Calculated properties

B1 thallium monochloride was studied in QSGW, where its calculated minimum direct energy gap equals 4.128 eV. When TlCl (CsCl structure, Pm-3m) is measured, the smallest direct gap is 3.41 eV (4.2 K, X6+ to X6-). PbGe4SiN8 (I-4) was studied in SCAN+rVV10, where its V/N equals 11.8 Å3/atom. Within HSE06 hybrid DFT, Au2ZnGeS4 (Pmn21) is found to have a calculated band-gap energy of 1.93 eV. Within HSE06 hybrid DFT, ZnSnCl6 (P3) is found to have an energy relative to the ordered R-3 structure of 2.905 meV per atom.